Simulation summary

GdAlO₃ perovskite | DFT-HSE06 | maximum local magnetic moment 6.87 Bohr magnetons | μ0M 0.00 T | energy of the lowest non-ferromagnetic order relative to the ferromagnetic state -1 meV per magnetic atom [measured: ordered moment 6.1 μB (for Gd, below 0.83 of the Néel temperature, neutron diffraction)]